When Hf3TiO8 (space group C2/m, #12) (-2.4% biaxial strain parallel to (001), zero out-of-plane strain) is calculated with vdW-DF, the strain-induced change in total energy is 21.94 meV atom⁻¹ and the average in-plane stress (tensile positive) is -12.10 GPa.
We ran SG4 on KTlI2 (space group R3m) and found that its CBM effective mass is 0.36 m_0.
We ran HSE12s on Ti2Nb2SeS (space group Imma, #74) (shear strain of +1.12% between the [010] and [001] directions) and found that its calculated band gap is 0.00 eV.
We ran vdW-DF-cx on RbZnAs (space group P63/mmc) and found that its CBM effective mass is 0.04 m_0.
When SiSn (space group P63mc, #186) (biaxial ε∥ = -1%, (0001) plane) is calculated with r²SCANh, the calculated band gap is 1.08 eV.
When ZrNb3C2P2 (space group P3m1, #156) (same cell size and shape as TiNb3C2P2) is calculated with PET-MAD-S 1.6 (machine-learned potential) (remark: without LO-TO splitting), the ω_max(Γ) is 592 cm^-1.
When PdPbF6 (space group R-3, #148) is calculated with MS2, the calculated band gap is 2.22 eV.
When Sr2CuO2F (space group R-3m, #166) is calculated with r²SCAN+rVV10, the calculated direct band gap is 2.807 eV.
We ran SevenNet-l3i5 (machine-learned potential) on Hf2MoRu (space group P4/mmm) and found that its lowest Γ-point phonon frequency excluding acoustic modes (imaginary reported as negative) is 76.62 cm^-1.
When Ru3ZnGa2 (space group P4/mmm, #123) is calculated with HSE06, the calculated band gap is 0.00 eV.
We ran HSE06 on NbAgCo4 (space group F-43m) (on the lattice of NbAgCu4) and found that its electronic DOS in a window of about ±0.2 eV centered on the Fermi energy is 0.699 states/eV per atom, its spin polarization around the Fermi energy is -40.74 % and its largest local spin magnetic moment μ_spin is 1.960 Bohr magnetons.
We ran PBEsol on MgLaSn (space group P4/nmm, #129) and found that its ρ(300 K) is 66.5 micro-ohm cm.